First-principles data

With HSE, we obtain for a (11-20) slab of rhombohedral Sc4Ag2ZnGa (No. 166) (t_film = 4.7 Å) an E_vac − EF of 3.70 eV.
With HSE, we obtain for a (11-20) slab of trigonal LaAuAs (No. 156) (t_film = 11.0 Å) (remark: doubtful: it includes the strain energy of another functional's geometry) an E_surf of 0.80 J m-2.
With GGA-PBEsol, we obtain for cubic Sr3GaO (No. 221) a ν_VRH of 0.277, a longitudinal acoustic velocity (polycrystalline average) of 4.040 km/s, a speed of sound (shear waves, polycrystal) of 2.244 km/s and an elastic Debye temperature θD of 251.1 K.
Calculations on tetragonal ScRhGa5 (No. 123) with r2SCAN+rVV10 yield a mean density of states in a window of roughly ±0.4 eV centred on EF of 0.276 states/eV per atom.
Calculations on Mn2Ti3O8 (C2/m) with SOGGA (remark: not the ground state) yield a hole conductivity effective mass (directional harmonic mean) of 2.416 m_e and a maximum site-projected spin moment of 4.399 μB.
With HSEsol, we obtain for the (100) surface of LaCuCoP2 (I-4m2) (5.9 Å film) (remark: doubtful) an E_vac − EF of 3.90 eV.
Calculations on a (100) slab of tetragonal InP (No. 136) (t_film = 7.2 Å) with HSE yield an E_surf of 0.45 J m-2. In experiments on InP (F-43m), the surface energy is 0.86 J/m² (single crystal, (110) face, indentation bend fracture).
With BLYP, we obtain for the Ni_Mo defect (site 2 of 2) in β-MgMoO4 (on 1 of 4 sublattice sites) a net spin magnetisation per cell of 4 μB and a maximum site-projected spin moment of 1.191 μB.
Calculations on a (110) slab of tetragonal ScHfAg4 (No. 123) (t_film = 9.9 Å) with r²SCAN yield a ⟨dNN⟩ of 2.860 angstrom, a slab thickness d between the centres of the outermost atoms of 7.705 angstrom and a minimum distance between any two atoms of 2.823 angstrom.
With HSE, we obtain for the Co_Fe defect in monoclinic FeAsO4 (No. 5) (on 1 of 4 sublattice sites) a calculated energy gap between occupied and unoccupied states of 3.361 eV, a net spin magnetisation per cell of 1 μB and a maximum site-projected spin moment of 4.167 μB.
With HSE06+D3(BJ), we obtain for ScBiSb2S6 (Cm) (remark: doubtful: it includes the strain energy of another functional's geometry) a mixing enthalpy with respect to C2/m BiSbS3 and C2/m ScSbS3 of 10.54 meV per atom.
With GGA-PBEsol, we obtain for the (10-10) surface of Hf6ZnSn2 (P-62m) (13.2 Å film) an E_vac − EF of 4.11 eV.
With WC, we obtain for a (010) slab of Pt2B (≈8-Å-thick layer) (remark: doubtful) a mean density of states in a window of roughly ±0.2 eV centred on EF of 0.323 states/eV per atom.
With LDA, we obtain for a (10-10) slab of trigonal Zr2Ni4ZnAl (No. 164) (t_film = 14.1 Å) a mean density of states in a window of roughly ±0.2 eV centred on EF of 0.664 states/eV per atom.
Calculations on the Cu_Cr defect in tetragonal CrRh2Sb (No. 139) (on 1 of 8 sublattice sites) with GGA-PBEsol yield a mean density of states in a window of roughly ±0.4 eV centred on EF of 0.554 states/eV per atom, a spin polarization P close to the Fermi level of 6.53 %, a net spin magnetisation per cell of 3.618 μB and a maximum site-projected spin moment of 2.966 μB.
Calculations on Pb substituting for Cd in CdCN2 (R-3m) (1 in 13) with LDA (remark: doubtful: it includes the strain energy of another functional's geometry) yield a substitutional energy of 0.40 eV.
With mTASK, we obtain for a (010) slab of monoclinic RbBr2Cl (No. 8) (t_film = 5.1 Å) a VBM depth below vacuum of 7.10 eV.
With GGA-PBEsol, we obtain for tetragonal Be2SnSiP4 (No. 82) (remark: without LO-TO splitting) an ω_max(Γ) of 620 1/cm.
Calculations on rhombohedral Ba2InGa3O8 (No. 166) with PBEsol+D3 (remark: doubtful: it includes the strain energy of another functional's geometry) yield a formation enthalpy of -2.18 eV per atom.
Calculations on orthorhombic SrLaAu3 (No. 63) with PET-MAD-S 1.6 (machine-learned potential) yield an atomic volume of 26.8 Å^3/atom.
With r²SCAN, we obtain for a neutral H vacancy (site 2 of 2) in Sc2H2ClBr3 (P3m1) (32-atom cell) a net spin magnetisation per cell of 1 μB and a maximum site-projected spin moment of 0.150 μB.
With GGA-PBEsol, we obtain for the Pb_Pt defect in fcc Pt (on 1 of 27 sublattice sites) a mean density of states in a window of roughly ±0.4 eV centred on EF of 1.354 states/eV per atom.
With r²SCAN, we obtain for orthorhombic MgTe (No. 59) a formation enthalpy of -0.99 eV per atom. Experiment gives MgTe (wurtzite (B4), P63mc) a formation enthalpy of -208 kJ/mol, or -1.08 eV/atom (298 K).
With r²SCAN, we obtain for a (110) slab of monoclinic BaCu4P2 (No. 12) (t_film = 7.6 Å) a ⟨dNN⟩ of 2.373 angstrom, a slab thickness d between the centres of the outermost atoms of 6.635 angstrom and a minimum distance between any two atoms of 2.188 angstrom.